{"formula": "monoclinic LuCuSe2", "sg": "P2/m", "experimental value": "LuCuSe2 (trigonal, P-3): density 7.35 g/cm³ (X-ray)", "xc": "DFT (r2SCAN)", "density [g/cm³]": 7.39, "energy above competing phases [meV/atom]": 14, "cohesive energy [eV/atom]": 4.67}
{"formula": "rhombohedral Mg3N2", "sg": "R-3", "experimental value": "Mg3N2 (Ia-3): cohesive energy 442.96 kcal/mol (enthalpy of atomisation at 298.15 K); Mg3N2 (body-centred cubic, Ia-3): density 2.71 g/cm³", "xc": "DFT (r2SCAN)", "density [g/cm³]": 2.47, "energy above competing phases [meV/atom]": 201, "cohesive energy [eV/atom]": 3.66}